When a surface O atom (bonded to H and Si, and to In of the adsorbate; donating an H bond to O; 0.2 Å below the adsorbate-free surface's top heavy atom) beside the adsorbed product of the step O-H* + InMe3 → O-InMe2* + CH4 on α-quartz SiO2(0001) with 9.7 geminal silanols per nm² (coverage 0.70 per nm²) is calculated with r²SCAN ΔSCF on r²SCAN+rVV10 geometries (remark: its lab check passed, but had no case like this; the product may have lower forms), the O 1s core ionization energy (relative to the vacuum level of the surface with no adsorbate, calibrated using one experimental peak) is 538.64 eV, the O 1s chemical shift referenced to the substrate's own O 1s line is 0.63 eV, the initial-state term of ΔEB(O 1s) relative to the substrate line is 0.58 eV and the final-state term of ΔEB(O 1s) relative to the substrate peak is 0.05 eV.
When a surface O atom (bonded to Hf, and to Hf of the adsorbate; 0.1 Å above the adsorbate-free surface's top heavy atom) beside reacted Hf(NEt2)4 (turned into C16H41HfN4 (with H from the slab, on O)) on hydroxylated m-HfO2(-111) with terminal and bridging OH coverages of 2.3 and 2.3 nm⁻² (0.57 nm⁻² coverage) is calculated with PBEsol ΔSCF on r²SCAN+rVV10 geometries (remark: its lab check passed, but had no case like this; other products may be lower), the O 1s core ionization energy (relative to the vacuum level of the surface with no adsorbate, calibrated using one experimental peak) is 534.13 eV and the O 1s chemical shift referenced to the substrate's own O 1s line is -1.22 eV.